Calculated properties

## rhombohedral AgHF₂ [R-3m]
SevenNet-l3i5 (machine-learned potential) results
atomic volume: 14.9 Å^3/atom

## ordered Cd₀.₅Zn₀.₅Te, (110) thin film, about 9 Å thick, with S for the outermost Te
HSE06@PBE results
electron affinity: 4.17 eV

## trigonal ordered WS₁.₂₅Se₀.₇₅ [P3m1], nitrogen-on-sulfur substitution (N_S) (site 4 of 5), 1 in 15
DFT (LDA) results
remark: doubtful
total spin magnetic moment of the cell: 0.001 μB
maximum local spin moment: 0.000 μB

## monoclinic FeCo₂Pd₂ [C2/m], (001) surface plane, 10.4 Å film
DFT (LDA) results
remark: doubtful: it includes the strain energy of another functional's geometry
surface formation energy: 2.64 J/m²

## Cd2V2O7 [C2/m]
DFT-r2SCAN results
formation enthalpy: -2.17 eV/atom

## CeZr3O8 [Pm-3m]
DFT-PBE results
elastic-constant Debye temperature TD: 557.3 K
harmonic average of the effective mass of holes over crystal directions: 1.584 m₀

## rhombohedral BeZn₃S₃Se [R3m], (11-20) surface plane, 9.4 Å film
PBE+D3(BJ) results
remark: doubtful: it includes the strain energy of another functional's geometry
surface formation energy: 0.54 J/m²

## sphalerite-type CdSe
BLYP results
theoretical band gap: 0.63 eV
lab value: band gap = 1.7 eV (sphalerite, 300 K, direct)

## TiTaRu2 [P4/mmm], neutral Ta vacancy, 32-atom cell
DFT-PBE results
DOS within ~0.4 eV of EF: 0.485 states/eV per atom

## rock-salt AgF
DFT-r2SCAN results
remark: doubtful
DOS within ~0.4 eV of EF: 0.102 states/eV per atom

## rhombohedral MgPbCSe [R3m], (11-20) surface plane, 5.9 Å film
PET-OMat-S (machine-learned potential) results
remark: doubtful: the cells may differ in a second way, such as a distortion that only some of them made, so their differences needn't come from the stated change
surface formation energy: -0.63 J/m²

## Ba4ZrTiSn2O12 [I4/mmm]
MACE-MPA-0+D3(BJ) (machine-learned potential) results
G_VRH: 88.20 GPa
polycrystalline Young's modulus (Hill): 220.6 GPa
maximum phonon frequency at Γ (simulation cell): 733.4 cm⁻¹
mixing energy relative to Ba₂TiSnO₆ and Ba₂ZrSnO₆ in the P4/mmm structure: -1.541 meV/atom